At the r2SCAN+U level, 6H-SrMnO3 [P63/mmc] shows a density of 5.56 g/cm³ and an energy above competing phases of 7 meV/atom.
At the r2SCAN+U level, Os3FeY3NaO14 [R-3m, no. 166] shows a net moment per magnetic atom with spins free to turn of 0.00 μB.
According to r2SCAN meta-GGA, NbRh2NaO6 [P1, no. 1] has a volume of 11 Å³/atom.
At the r2SCAN meta-GGA level, FeTi2N [R-3m, no. 166] shows an energy of formation of -1.0 eV/atom.